First-principles data

AgPdAs₂O₇ in C2 by r2SCAN meta-GGA → average volume per atom 12.9 Å3/atom
dinickel germanide in P2₁/m by r2SCAN meta-GGA → average volume per atom 12.0 Å3/atom
Mg₂NiAuN in P4/mmm by r2SCAN meta-GGA → average volume per atom 13.7 Å3/atom
RbAgMgS₂ in Cmme by r²SCAN+rVV10 → average volume per atom 25.3 Å3/atom
La₂ScIn in P2₁/m by r2SCAN meta-GGA → average volume per atom 30.8 Å3/atom
La5Cu in P4/mmm by r2SCAN meta-GGA → average volume per atom 33.4 Å3/atom
SrInSi in C2/m by r2SCAN meta-GGA → average volume per atom 26.4 Å3/atom
Ca₅Rh in C2/m by r2SCAN meta-GGA → average volume per atom 34.6 Å3/atom
TlAg3MnSe4 in P-43m by r²SCAN+rVV10 → average volume per atom 27.0 Å3/atom
Rb₂CuClF₃ in Aea2 by r2SCAN meta-GGA → average volume per atom 20.7 Å3/atom
Ba₅Ag₂Zn₅ in C2/m by r2SCAN meta-GGA → average volume per atom 32.8 Å3/atom
LiZn₂Mn₃O₈ in C2/m by r²SCAN+U → average volume per atom 10.0 Å3/atom